olivine Mn2GeO4
functional: r2SCAN+U
cell volume per atom: 12.2 Å^3/atom

InMg(110) (space group I4_1/a, tetragonal)
functional: r²SCAN
E_vac − E_F: 3.93 eV

TaGe9 (space group Cmcm, orthorhombic)
functional: r²SCAN
cell volume per atom: 21.7 Å^3/atom

Zn3(PO4)2 (space group P-1)
functional: r²SCAN
incompressibility: 96 GPa

P4S10 (space group Cc, monoclinic)
functional: r2SCAN+D4
incompressibility: 6 GPa

Co2AsP(001) (space group P2_1/m, monoclinic)
functional: r²SCAN
E_vac − E_F: 5.02 eV

IrLa2CaO6 (space group C2/c, monoclinic)
functional: r²SCAN
cell volume per atom: 14.7 Å^3/atom

VBO4 (space group C222_1, orthorhombic)
functional: HSE
calculated band-gap energy: 4.43 eV

AuPdGd2Se5 (space group P-4m2, tetragonal)
functional: r2SCAN+rVV10
remark: the magnetic order is undecided
maximum on-site magnetic moment: 7.01 μB
μ_0M: 0.00 T
magnitude of the spin polarisation P at the Fermi energy: 0.00 %
E(lowest non-FM order) − E(FM): -2 meV per magnetic atom

Ru3MnGe6 (space group Pcc2, orthorhombic)
functional: r²SCAN
maximum on-site magnetic moment: 2.51 μB
μ_0M: 0.00 T
magnitude of the spin polarisation P at the Fermi energy: 0.00 %
E(lowest non-FM order) − E(FM): -80 meV per magnetic atom

PtSb2S4 (space group P2_1/c, monoclinic)
functional: r2SCAN+rVV10
formation enthalpy: -0.37 eV/atom

ZnPtCrO3 (space group P3m1)
functional: r2SCAN+U
formation enthalpy: -1.62 eV/atom

Mn3O2Se(110) (space group C2/c, monoclinic)
functional: r²SCAN
specific surface energy: 0.35 J/m^2

Ti2MnO4 (space group P4_1, tetragonal)
functional: r2SCAN+U
incompressibility: 161 GPa

SnRu2Lu (space group Fm-3m, cubic)
functional: r²SCAN
incompressibility: 171 GPa

Al24MnTi7 (space group P4/mmm, tetragonal), double counting: fixed, bands: pbesol, kelvin: 600
functional: PBEsol+DMFT at 600 K with a fixed double counting
magnetic-ion share of the DMFT DOS at the gap edge where that share is smaller (0 if gapless or if a wide band sets the gap): 0.00 %